Computed values

G₀W₀@r2SCAN predicts that KMoAsO$_{6}$ [No. 149] (gap: G0W0, wavelength: 589, thickness: 500) has a calculated G₀W₀ quasiparticle gap to which the spectrum is aligned of 3.42 eV.
G₀W₀@r2SCAN predicts that MgTeCl$_{6}$ [No. 148] has a calculated G₀W₀ quasiparticle gap to which the spectrum is aligned of 5.33 eV and a calculated G₀W₀ gap of 5.33 eV.
G₀W₀@r2SCAN gives antifluorite K$_{2}$O [No. 225] (gap: G0W0, wavelength: 589, thickness: 500) a calculated G₀W₀ quasiparticle gap to which the spectrum is aligned of 3.69 eV.
G₀W₀@r2SCAN predicts that NaTaMoO$_{6}$ [No. 146] has a calculated G₀W₀ quasiparticle gap to which the spectrum is aligned of 3.71 eV and a calculated G₀W₀ gap of 3.71 eV.